crystal; symmetry; system; functional; remark; result
orthorhombic LaYO3; -; Mg on the Y site; HSE06; -; "transition level above valence band (+2/+1) 0.53 eV; transition level below conduction band (+2/+1) 5.80 eV; transition level above valence band (+1/-1) 1.10 eV; transition level below conduction band (+1/-1) 5.23 eV"
cubic Ag2O; -; self-trapped hole polaron; r2SCAN; no self-trapped carrier was found; trapping energy 0.00 eV
BaTiO3; Amm2; H interstitial; HSE06; "further charges may be stable; By its imaginary polar vibration the perfect crystal would distort at 0 K, and these numbers are for the undistorted form"; emission width at 300 K (hole capture at charge 0) 0.72 eV
monoclinic GaAlO3; C2/m; N on O's site, site 4i at 0.5 0 0.24; HSE06; -; emission width at 300 K (hole capture at charge -1) 0.72 eV
Sr6CaZr(BO3)6; R-3; Zr vacancy; r2SCAN with HSE06 band edges; -; "zero phonon line (electron capture at charge -3) 3.37 eV; relaxation energy (electron capture at charge -3) 1.35 eV; mean phonon energy (electron capture at charge -3) 78 meV; lower bound on the Huang Rhys factor (electron capture at charge -3) 17.3; classical barrier to nonradiative capture (electron capture at charge -3) 0.75 eV; emission peak if radiative (electron capture at charge -3) 2.01 eV"
4H-SiC; -; pair made of Ga on the Si site and a Si vacancy; HSE06; "Ga_Si–v_Si(-4) may not be converged; Ga_Si–v_Si can rearrange into a lower defect"; net spin moment (charge -4) 1 μB
scheelite LaNbO4; -; N on the O site; r2SCAN with HSE06 band edges; further charges may be stable; "transition level above valence band (+3/+2) 1.34 eV; transition level below conduction band (+3/+2) 4.44 eV; transition level above valence band (+2/0) 1.91 eV; transition level below conduction band (+2/0) 3.87 eV; transition level above valence band (0/-1) 2.11 eV; transition level below conduction band (0/-1) 3.67 eV"
BaCO3; Pmmn; N on the O site, Wyckoff 4e, x = 0.25, y = 0.55, z = 0.63; r2SCAN with HSE06 band edges; -; "transition level above valence band (+1/0) 0.46 eV; transition level below conduction band (+1/0) 6.02 eV; transition level above valence band (0/-1) 2.82 eV; transition level below conduction band (0/-1) 3.65 eV"
majindeite (Mg2Mo3O8); -; Mo vacancy; HSE06; -; "transition level above valence band (-1/-2) 2.13 eV; transition level below conduction band (-1/-2) 0.85 eV"
schafarzikite-type ZnSb2O4; -; O self-interstitial; r2SCAN with HSE06 band edges; further charges may be stable; "transition level above valence band (+2/0) 1.14 eV; transition level below conduction band (+2/0) 2.49 eV; transition level above valence band (0/-2) 2.15 eV; transition level below conduction band (0/-2) 1.47 eV"
Cu2GeS3; Imm2; Mg on the Cu site, Δμ at the growth limit of lowest defect ΔH_f; r2SCAN with HSE06 band edges; further charges may be stable; formation energy with Fermi level in mid gap 0.71 eV
polar orthorhombic HfO2; Pca2_1; Si interstitial migration, q=+4; HSE06; -; migration barrier (along [0 0 1]) 1.96 eV